Calculated properties

Within isotropic Eliashberg theory in r2SCAN, NdZn<sub>2</sub>Ge<sub>2</sub> [#139] is found to have an isotropic Migdal–Eliashberg critical temperature of 4.2 K.
Within r2SCAN, Ag<sub>3</sub>In<sub>8</sub>Ga [#89] is found to have a mean interband contribution to Im ε between 800 and 2500 nm of 81.9, a spectrally averaged (700–1350 nm) volume-normalised absorption of a small nanosphere in water of 1.4 μm² per μm³ and a spectrally averaged (400–700 nm) volume-normalised absorption of a small nanosphere in water of 6.2 μm² per μm³.
Within r2SCAN, from the optical spectrum, Nd<sub>3</sub>Th<sub>4</sub>N<sub>7</sub> [#146] is found to have an intraband plasma frequency of 4.80 eV.
HgSi2O5 [P-1] was studied in r2SCAN0, of the electrons alone, at long wavelengths, where its RI equals 1.581 and its refractive index anisotropy (Δn) equals 0.062.